formula & space group & case & theory & remark & result \\
\hline
CaAgCoF6 & Pc & - & r²SCAN+U & - & calculated least direct gap 0.84 eV \\
VCu2S2 & P-1, No. 2 & - & r²SCAN+rVV10 & the magnetic order is undecided & largest atomic moment 1.77 μB; magnetisation 0.29 T; size of the spin polarisation at Fermi level 60 % \\
SrNaSb & P63/mmc, No. 194 & - & r²SCAN+rVV10 & - & volume 31 Å³ per atom \\
Mn4Pd3Pt & I4/mmm & (213) surface & r2SCAN & - & surface energy 1.9 J/m² \\